## polar o-phase (Pca21) Hf0.5Zr0.5O2 (001) film with 6 layers of metal ions and vacuum on both sides, polar axis c, Hf and Zr in alternate planes, 1×2 cell, with 2 × (OH⁻ added on the positive face and H⁺ added on the negative face), doped with 2 Sm for Hf and 1 O vacancy per 53 Å² cell, dopants in the middle layers
one-shot HSE06 on r2SCAN+rVV10 orbitals and geometries results
remark: not checked against measurements; the doped film is only metastable; sensitive to the arrangement of H; the k-mesh can miss a band edge; 4f levels left out
ionization potential E_vac − E_VBM at the positively polarized surface: 7.56 eV
ionization energy of the negative polar surface: 7.75 eV
EA (positive polar face): 2.21 eV
E_vac − E_CBM at the negative polar face: 2.40 eV
theoretical band-gap energy (counting any surface states): 5.35 eV

## elementary step SiH2Cl2* → SiHCl2* + H* on the Ni/Si-terminated NiSi(111) surface precovered by 1.9 Me-amd nm⁻², 1.54 nm² cell, Me-amd: N,N'-dimethylacetamidinate
RPBE//rev-vdW-DF2 results
remark: the barrier may be too high, as the path starts above the reactants' lowest state; the layer rearranges into a higher form than its reference, and a lower one may exist; the search may have missed a lower arrangement of the layer; the saddle is mainly another motion than the bond's breaking; the clean surface's cell may differ in width
coverage-induced shift of the transition-state energy from its clean-surface value, both relative to the gas phase: -0.28 eV

## N penetration into Mo(111), the most weakly bound atom of an adsorbed layer of 5.8 N atoms/nm² (3 per cell), with the others left on the surface, from its most stable site on the surface to that up to 2.15 Å deep
BEEF-vdW on rescaled rev-vdW-DF2 geometries results
remark: not checked against measurements
overall activation barrier Ea (not ZPE-corrected): 2.66 eV

## P substitutional at the Cl site of freestanding single-layer BiOCl
r2SCAN+rVV10 results
remark: such values missed their lab check
(2-/2+) charge transition level above the VBM: 2.02 eV
(2-/2+) charge transition level below the CBM: 1.17 eV
vacuum-aligned ε(+2/-2): -5.69 eV

## atomic I adsorbed on Al-terminated Al3Ta(110) precovered with 17.2 Al per nm², 1.4 nm² cell
optB88-vdW//rev-vdW-DF2 results
remark: the same calculation in rev-vdW-DF2 missed its lab check on clean surfaces
adsorption energy, with more negative values meaning stronger binding: -2.71 eV
weakening of adsorption relative to the clean surface (positive if weaker): 0.19 eV

## SiH2Cl2 on the Si-terminated (111) facet of TiSi2 (C54 structure) after preadsorption of 10.3 CH3 per nm², 1.36 nm² cell
r2SCAN+rVV10//rev-vdW-DF2 results
remark: the same calculation in rev-vdW-DF2 missed its lab check on clean surfaces; the surface itself rearranges; the layer rearranges into a lower form than its reference; an adsorbed state may be short-lived; the layer has a lower arrangement that the search missed; may include a further rebuilding of the surface
adsorption energy, with more negative values meaning stronger binding: -0.29 eV

## dissociation of adsorbed HCHO into adsorbed HCO and H on CH2CHCHCH2-precovered Ru(0001) (2.0 CH2CHCHCH2 per nm²), 1.02 nm² cell
harmonic transition-state theory on r2SCAN+rVV10//rev-vdW-DF2 results
remark: the same calculation in rev-vdW-DF2 missed its lab check on clean surfaces' barriers; any barrier to entering the layer is left out
log10 of the reactive sticking probability at 300 °C, assuming no blocking by the layer: 0.0

## non-crystalline In–Ga–Zn oxide with [In]:[Ga]:[Zn] = 1:1:2, In atom (bonded to 6 O; 3.97 Å from the defect) at interstitial H (charge -1; as H on metal; nearest metals Zn at 1.7 Å, Zn at 1.8 Å, Zn at 2.8 Å, Zn at 3.0 Å and In at 3.0 Å)
r²SCAN results
remark: such values missed their lab check, which had only other elements; a learned potential made the glass; usually not the lowest form at this charge
indium-115 quadrupolar coupling C_Q: 253 MHz
EFG asymmetry parameter η: 0.32

## non-crystalline In–Ga–Zn oxide with [In]:[Ga]:[Zn] = 1:4:1, O atom (bonded to 2 Ga and 1 Zn; 2.47 Å from the defect) at interstitial H (charge -1; as H on metal; nearest metals Ga at 1.7 Å, Ga at 1.8 Å, Ga at 2.7 Å, Ga at 2.9 Å and Zn at 3.2 Å)
r²SCAN results
remark: not checked against measurements; a learned potential made the glass; usually not the lowest form at this charge; without the cell's charged background, about 0.2 eV higher per unit of positive charge; with the core hole its sign may differ
ΔEB(O 1s, initial state) with respect to the pristine-film O average: -0.33 eV
initial-state O 1s core-level shift (CLS) from the same atom's binding energy in the pristine structure: -0.37 eV

## rutile TiO2 [P42/mnm], Al on Ti's site next to F on O's site, charge 0
r²SCAN results
remark: such values missed their lab check
initial-state O 1s BE shift vs. pristine bulk (one atom, 2.0 Å from defect center): -0.21 eV
O 1s core-electron binding energy shift ΔCEBE referenced to defect-free bulk (initial-state model, mean of 2 atoms at a distance of 2.1 Å from the defect centre): -0.17 eV
initial-state O 1s BE shift vs. pristine bulk (one atom, 2.2 Å from defect center): -0.23 eV
initial-state O 1s BE shift vs. pristine bulk (one atom, 2.8 Å from defect center): -0.21 eV
O 1s core-electron binding energy shift ΔCEBE referenced to defect-free bulk (initial-state model, mean of 3 atoms at a distance of 3.0 Å from the defect centre): -0.03 eV
initial-state O 1s BE shift vs. pristine bulk (one atom, 3.1 Å from defect center): -0.03 eV

## wurtzite GaN [P63mc], Al on Ga's site next to interstitial F, charge 0, spin 1/2, about Cs symmetry, nucleus: N with 4 Ga at 1.93 to 1.97 Å, 2.69 Å from the atom with the most spin
HSE results
remark: this charge is never the stable one
atomic p spin population ρp (PAW sphere): 0.057 electrons

## Ni occupying a Cu site at the coincidence-site-lattice Σ5 (310)[001] symmetric tilt boundary in θ-CuAl2, most stable site, one solute atom per 0.91 nm²
r²SCAN results
minimum Ni-Al distance from the solute: 2.32 Å
minimum Ni-Cu distance from the solute: 2.37 Å
Bader charge of the nickel solute: -3.01 e
Ni solute Voronoi volume: 11.5 Å^3

## product-side complex of the gas-phase silylation Mo(N(CH3)2)4 + SiH2Cl2 = Mo(N(CH3)2)3(SiHCl2) + HN(CH3)2, singlet
r2SCAN-D4//ωB97X-D3(BJ) results
remark: not checked against measurements
H − H(separated reactants) at 298 K: -18.2 kJ/mol

## BaZrO3 (perovskite, 8 f.u.) with Zn-for-Zr substitution (×1) and O vacancy (×1), lowest arrangement found, stress-free, space group Cm
r2SCAN+rVV10 results
remark: not checked against measurements; its symmetry isn't settled
effective CN of Zr atoms: 5.8
largest deviation of Zr from its ideal lattice site: 0.18 Å
average length of the bonds to zinc: 2.075 Å
shortest bond distance involving zinc: 2.013 Å
effective CN of Zn atoms: 5
largest deviation of Zn from its ideal lattice site: 0.09 Å

## rutile SnO2 [P42/mnm], Ga on Sn's site next to N on O's site, charge -1, spin 1/2, about C2v symmetry, nucleus: O with 2 Sn at 2.03 to 2.04 Å and 1 Ga at 2.04 Å, 2.85 Å from the atom with the most spin, mean of 4 alike
r2SCAN on HSE06 geometries results
¹⁷O quadrupolar coupling constant CQ: 6.13 MHz
spin density integrated over the atom's Voronoi cell: 0.010 electrons

## previously adsorbate-free (110) face of rutile-structure GeO2 in which 2 fluorine atoms take the place of each of 3.7 oxygen atoms per nm², removal of one surface atom as GeF4(g), 1.07 nm² cell
r2SCAN+rVV10 results
remark: not checked against measurements; an upper bound; sensitive to the slab's thickness
E_removal (easiest site found, any ligands from the surface): 4.03 eV

## near-interface Ge dangling bond (back bonds: 2 Ge, 1 O) in Al2O3 on Ge(001), 0.3 Å into the Ge from interface 2, the lower (001) face of Ge against Al2O3, total charge 0, reaction: Ge• + HF → Ge-F + H
HISS results
remark: one path at one site in one model; not checked against measurements
ΔE(∞), reactants and products each at infinite separation: 1.64 eV

## MgO(100) (clean surface), surface Mg atom (bonded to 5 O, and to C of the adsorbate; 0.2 Å above the adsorbate-free surface's top heavy atom) beside intact adsorbed hexafluorobutadiene, coverage 0.71 per nm²
r2SCAN on r2SCAN+rVV10 geometries results
remark: at best metastable, as a reacted form is lower
Mg Bader charge (ground state): 1.67 e
Bader charge of Mg with the core hole (hole charge included): 2.21 e

## amorphous gallium zinc oxide with an atomic Ga:Zn ratio of 1:1, Zn atom (neighbours O at 1.87, 1.96 and 1.96 Å; nearest metal Zn at 2.91 Å; 2.21 Å from the defect) at an O vacancy holding one H (charge 0; as H on metal; the missing O was bonded to 2 Ga and 2 Zn; nearest metals Ga at 1.7 Å, Ga at 1.9 Å, Zn at 2.2 Å, Zn at 2.4 Å and Zn at 3.5 Å)
r²SCAN results
remark: not checked against measurements; a learned potential made the glass; the isotropic part lacks core polarization; this form is never the stable one in HSE06
⁶⁷Zn isotropic hyperfine parameter A_iso: 59.0 MHz
principal ⁶⁷Zn hyperfine coupling constant of smallest magnitude: 50.3 MHz
zinc-67 principal hyperfine parameter A of intermediate magnitude: 56.4 MHz
largest-magnitude principal value of the ⁶⁷Zn hyperfine tensor: 70.3 MHz

## aqueous Si-N bond scission in Si(NH2)2F-N(SiH3)2 (a cluster representing silicon nitride) by H3PO4 in the presence of H3O⁺, 3 further explicit waters, etchant at 1 mol/L, its parts already together, associative path
PBE0-D3(BJ)/SMD//B3LYP-D4 results
remark: this method missed its lab check; in ωB97M-V/SMD it lies below a neighboring minimum, so is no barrier from that side
G_rel of the 4th TS (H transfer, 25 °C, zero at separated reactants): -85.6 kJ/mol

## HZO (HfZrO4) [#7], La at the Zr position complexed with Si at the Hf position (La(Zr)–Si(Hf)), polar orthorhombic phase, Hf and Zr in alternate (001) planes, charge 0, spin 1/2, about C1 symmetry, nucleus: O with 1 Hf at 1.99 Å, 1 Zr at 2.05 Å and 1 O at 2.19 Å, with the most spin
r2SCAN on HSE06 geometries results
remark: a lower, rearranged state exists; in a test radical the isotropic part was over 25% off the all-electron value
Fermi contact hyperfine coupling a_iso of ¹⁷O: -75.3 MHz
¹⁷O anisotropic hfi parameter (A∥ − a)/2: -89.8 MHz

## trimethylsilylated amorphous SiO2 (2.1 OSi(CH3)3 nm⁻², 2.1 OH nm⁻²), etch step (*O)3Si(OH) + HF(g) + H2O(g) → (*O)3SiF + H2O(g) + H2O(g) (HF replacing OH, with H2O as the proton's relay), at the Si that starts bonded to O at 1.60, O at 1.61, O at 1.62 and O at 1.65 Å, whose 1.62 Å bond breaks, 1.45 nm² cell
HSE06-D3(BJ)//r2SCAN+rVV10 with a CCSD(T) cluster correction results
remark: not checked against measurements; one patch of a glass that a learned potential made; one site of one small amorphous model
energy of co-adsorption of both molecules prior to reaction (exothermic negative): -1.00 eV
overall reaction energy (isolated reactants to isolated products): -0.01 eV
ΔE (separated reactants → adsorbed products): -1.06 eV
E(both gaseous products desorbed) − E(both adsorbed): 1.05 eV

## SiH3SiH2_ad → SiH3_ad + SiH2_ad on O-precovered Mo3Si(110) (Si-term., 5.9 O_ad/nm²), 1.35 nm² cell
RPBE//rev-vdW-DF2 results
remark: not checked against measurements; the layer rearranges into a higher form than its reference, and a lower one may exist; an adsorbate has partly split
reaction energy with each species adsorbed separately: -0.24 eV

## gas-phase dissociative electron attachment e⁻ + Ta(NEt)I3 → TaI3 + NEt⁻
CCSD(T)//ωB97X-D3(BJ) results
remark: not checked against measurements; a ground state's spin is unsure; spin-contaminated
Eth (thermochemical, 0 K): 6.27 eV

## Zn4SeS3 [#215], I at the S position (I(S)), an ordered alloy
r2SCAN with HSE06 band edges results
remark: this method missed its lab check
maximum stable charge state, q_max: 1 e
lowest stable charge state q: 0.00 e

## adsorbed CH2OH on Rh(111) with preadsorbed O at 11.9 atoms/nm², 1.01 nm² cell
rev-vdW-DF2 results
remark: this method missed its lab check on clean surfaces; the layer rearranges into a higher form than its reference, and a lower one may exist
formation energy taking CH4(g), H2O(g) and H2(g) as reference states: 1.30 eV
weakening of adsorption relative to the clean surface (positive if weaker): 0.39 eV

## adsorbate-free Ta(110) surface, ordered monolayer of the carboxylic acid C12H24O3 (R-COOH → RCOO* + ½ H2, R = 11-hydroxyundecyl), 3.72 molecules per nm², 2 per cell
rev-vdW-DF2 results
remark: not checked against measurements
work function of the surface without the monolayer: 5.06 eV

## bare Cu(111) slab, O atom (bonded to C; one of 2 alike) of intact adsorbed RuCpEt(CO)2, coverage 1.14 per nm²
r2SCAN on r2SCAN+rVV10 geometries results
O Bader charge (ground state): -1.16 e
Bader charge of O with the core hole (hole charge included): -0.76 e
Bader electron gain ΔN of the adsorbate in response to core ionization (overestimates the transferred charge): 0.89

## amorphous Ga-Zn oxide (Ga:Zn = 2:1), Zn atom (bonded to 4 O; 3.98 Å from the defect) at interstitial H (charge -1; as a hydroxyl; nearest metals Ga at 2.4 Å, Ga at 2.5 Å, Ga at 2.6 Å, Ga at 2.8 Å and Zn at 3.0 Å)
LAK on r2SCAN geometries results
remark: such values missed their lab check; a learned potential made the glass; metals trap two of the electrons; includes a lasting rearrangement of the glass
⁶⁷Zn quadrupolar coupling constant C_Q: -26.1 MHz

## gaseous AlCl2(NH3), name: amminedichloroaluminium
G0W0@ωB97X-D3(BJ)//ωB97X-D3(BJ) results
remark: not checked against measurements
electron binding energy of occupied level 1, numbered downward from the highest with degenerate levels taken together: 7.6 eV
electron binding energy of occupied level 2, numbered downward from the highest with degenerate levels taken together: 11.1 eV
electron binding energy of occupied level 3, numbered downward from the highest with degenerate levels taken together: 11.4 eV
electron binding energy of occupied level 4, numbered downward from the highest with degenerate levels taken together: 11.8 eV
electron binding energy of occupied level 5, numbered downward from the highest with degenerate levels taken together: 12.6 eV
electron binding energy of occupied level 6, numbered downward from the highest with degenerate levels taken together: 13.4 eV

## Zn-doped InAlP2 (P-4m2, 3.12% of In sites substituted, 3.4×10²⁰ cm⁻³), ordered alloy, periodic array of neutral dopants, at the undoped r2SCAN lattice, no spin-orbit coupling
TASK on r2SCAN geometries results
remark: the same calculation in HSE06 missed its lab check; the band edge that is followed isn't the host's outermost in this method
theoretical band gap change of the undoped host at the same hole concentration in a jellium background: 0.016 eV

## otherwise clean Si(001)-2×1 with rebonded SB steps, reaction Br* + H* → HBr(g) (recombinative desorption) at the two atoms of the upper terrace's last dimer (Si-Br and Ge-H), 4.73 nm² cell
RPBE//r2SCAN+rVV10 results
remark: r2SCAN+rVV10 missed its lab check on barriers; a structure isn't fully relaxed; no saddle was found; other bonds change too; the steps were kept buckled, though a level form with spins is lower in some methods
forward reaction barrier, Ea,fwd: 1.84 eV
overall barrier height, largest energy difference between any state and a later, higher one, counting desorption: 2.07 eV